First-principles data

r²SCAN+rVV10 gives YBaLiCl6 in P-31c a distance to the next valence band of 0.00 eV.
r²SCAN+rVV10 gives Zr7Cs3BCl20 in R-3c a distance to the next valence band of 0.00 eV.
r²SCAN+rVV10 gives Sr2NaSbO in P4/mmm a distance to the next valence band of 0.25 eV.
r²SCAN+rVV10 predicts that AlGaBaS4 in P4/nbm has a distance to the next valence band of 0.00 eV.
r2SCAN gives Ga3Ca3SbSi2O14 in P321 a distance to the next valence band of 0.00 eV.
r²SCAN+rVV10 gives SnMgCs2Br6 in Fm-3m a distance to the next valence band of 0.88 eV.
r2SCAN gives SnMg2SiN4 in I-42m a distance to the next valence band of 0.67 eV.
r²SCAN+rVV10 gives K6SrBr8 in Fm-3m a distance to the next valence band of 0.00 eV.
r²SCAN+rVV10 predicts that ZnMgTe2 in I-42d has a distance to the next valence band of 0.00 eV.
r2SCAN gives AuRhO2 in P63/mmc a distance to the next valence band of 0.00 eV.
r²SCAN+rVV10 predicts that (XeF2)(IF5) in I4/m has a distance to the next valence band of 0.19 eV.
r²SCAN+rVV10 gives ZnCd3Se4 in P-43m a distance to the next valence band of 0.00 eV.
r²SCAN+rVV10 gives C8H6F3IO6S in P-1 a distance to the next valence band of 0.04 eV.
r2SCAN predicts that Ga2Sr2S5 in Pbca has a distance to the next valence band of 0.00 eV.
r2SCAN predicts that Na2BaSi4 in Ima2 has a distance to the next valence band of 0.18 eV.
r2SCAN predicts that K2CN4O5 in P2_1/c has a distance to the next valence band of 0.00 eV.